compound  symmetry  case  method  remark  result  lab value
Pd3Ni7  C2/m  -  PET-OMat-S (machine-learned potential)  -  Hill-averaged shear modulus G_H 74.98 GPa; polycrystalline Young's modulus (Hill) 198.7 GPa; ν (Hill average) 0.325; longitudinal sound speed in the polycrystalline material 5.403 km/s; polycrystalline shear wave velocity 2.752 km/s; Debye temperature from elastic wave velocities 398.3 K  -
CuGe2P3 (010)  Imm2  11.3 Å film  hybrid DFT (HSE06)  -  electronic DOS in a window of about ±0.2 eV centered on the Fermi energy 0.106 states/eV per atom  -
thortveitite-type indium pyrosilicate  -  -  HISS  -  theoretical widest band gap in the vicinity of the Fermi level 5.914 eV; theoretical ε(lowest unoccupied) − ε(highest occupied) 5.914 eV  -
Ti4MnSe8  I-4m2  neutral H interstitial, 26-atom cell  PBEsol+DMFT  -  largest screened d-shell local moment in the paramagnetic phase 4.362 μ_B; largest instantaneous d-shell moment m_inst 4.421 μ_B  -
RuIr  I41/amd  Ni substitutional on Ir, 1 in 16  PET-OMat-S (machine-learned potential)  -  substitutional energy 0.45 eV  -
monoclinic sodium metathioantimonite (001)  -  8.5 Å film  hybrid DFT (HSE06)  -  ionisation energy 5.10 eV  -
Cs3MnO3  P1  Rb substituting for Cs (5-fold site), 1 in 12  r2SCAN+rVV10  -  total spin moment m_s of the cell 0.000 μ_B; largest on-site spin moment 3.169 μ_B  -
MgTl2SiTe4 (100)  I-42m  16.7 Å film  DFT (r2SCAN)  -  electron affinity (EA) 4.59 eV  -
CoNiCu3  -  (11-20)-oriented film, about 7 Å thick, with Pt for the outermost Co  hybrid DFT (HSE06)  -  net spin moment 0.47 Bohr magnetons per atom  -
Sr2PdAuIn4  Amm2  -  HSEsol  -  electronic DOS in a window of about ±0.2 eV centered on the Fermi energy 0.341 states/eV per atom  -
Zn3SSeTe  Imm2  -  DFT (r2SCAN)  -  formation energy -0.76 eV/atom  -
Ru2PdNiSiGe3  Cm  -  PET-OMat-S (machine-learned potential)  -  formation energy -0.34 eV/atom  -
Ca4GeSe5  I4  -  DFT (PBEsol)  doubtful  electron band mass 0.41 m_0  -
ZrCoBC  -  (100) film, about 10 Å thick (on the ordered crystal's own axes), with Pt for the outermost Co  hybrid DFT (HSE06)  -  electronic DOS in a window of about ±0.2 eV centered on the Fermi energy 0.255 states/eV per atom  -
HfZrCN  P3m1  -  HSEsol  -  theoretical VBM–CBM gap 0.00 eV  -
niobium(II) oxide  Pm-3m  As substitutional on Nb, 1 in 12  DFT (PBEsol)  -  electronic DOS in a window of about ±0.4 eV centered on the Fermi energy 0.318 states/eV per atom  -
Sr2HfS4 (100)  Pbam  7.3 Å film  HSE12s+SOC  -  ionisation energy 5.39 eV  -
bismuth oxyselenide  I4/mmm  Cr substitutional on Bi, 1 in 10  DFT (r2SCAN)  -  cell length a 3.868 Å; c-axis lattice parameter 12.29 Å; volume change per atom -1.240 %  -
HfSnTaSe6  R3  -  HSE06+D3(BJ)  doubtful: it includes the strain energy of another functional's geometry  formation energy -0.89 eV/atom  -
Ti2SnN  P63/mmc  neutral missing N atom, 32-atom cell  AM05  -  electronic DOS in a window of about ±0.4 eV centered on the Fermi energy 0.698 states/eV per atom  -
Ti2Mo2S7Te  P3m1  In substitutional on Ti (3-fold site), 1 in 8  MACE-MPA-0 (machine-learned potential)  doubtful: it includes the strain energy of another functional's geometry  substitutional energy 3.03 eV  -
RuSbAs  P21/c  -  DFT (r2SCAN)  -  cell length a 6.205 Å; unit-cell parameter b 6.465 Å; c-axis lattice parameter 6.503 Å; ρ 8.624 g/cm³; mean nearest-neighbour distance 2.527 Å; angle between the a and c axes of the conventional cell 118.5 deg  RuSbAs (loellingite, Pnnm): density 8.45 g/cm³ (298 K)
Pt4PdS8  R-3m  neutral missing S atom (3-fold site), 26-atom cell, from the pure elements  DFT (PBEsol)  -  formation energy E_f 2.09 eV  -
Al8P2As3Sb3  Cm  Te substitutional on Sb (site 1 of 3), 1 in 12  DFT (PBEsol)  doubtful  substitutional energy 0.05 eV  -
CoPtNi2 (110)  P4mm  3.7 Å film  PBEsol+DMFT  -  largest screened d-shell local moment in the paramagnetic phase 1.750 μ_B; largest instantaneous d-shell moment m_inst 1.942 μ_B  -
NbRh2Pt  P4/mmm  neutral Rh-on-Nb antisite defect, 32-atom cell  DFT-LDA  -  electronic DOS in a window of about ±0.4 eV centered on the Fermi energy 0.844 states/eV per atom  -
Ni6InSb  P-6m2  neutral In-on-Ni antisite defect (site 2 of 2), 24-atom cell, from the pure elements  hybrid DFT (HSE06)  doubtful: it includes the strain energy of another functional's geometry  formation energy E_f 0.69 eV  -
Cs3Tl2GaO6  C2/m  -  DFT (PBEsol)  doubtful  direction-averaged hole mass m_h (harmonic mean) 1.493 m_0  -
1T-silicon ditelluride  -  -  rVV10  -  volume 28.7 Å³/atom  -
Ta2W3Mo2  C2/m  Sc substitutional on Ta, 25% Sc  r2SCAN+SOC  -  electronic DOS in a window of about ±0.4 eV centered on the Fermi energy 0.522 states/eV per atom  -
Mg3TlInGa3  C2  -  WC  -  electronic DOS in a window of about ±0.4 eV centered on the Fermi energy 0.384 states/eV per atom  -
HgZnS2 (010)  Cm  9.8 Å film  HISS  -  ionisation energy 6.73 eV  -